Formula & System & Functional & Remark & net energy change of the relaxed slab plus any departed species at rest, relative to the pristine slab and the free projectile [eV] \\
\hline
initially bare Si(100), with buckled dimers (p(2×2)), after adding 10.2 Cl per nm² & one impact of a neutral 25 eV Ar atom, incident along the normal, aimed at a point 0.1 Å from the middle of the widest gap between the top atoms, on a line that passes 0.29 Å from Cl 1.1 Å below the top and 0.60 Å from Si 3.0 Å below the top, slab at 0 K & PBEsol on r2SCAN geometries & not checked against measurements; one trajectory, not a mean & 3.58 \\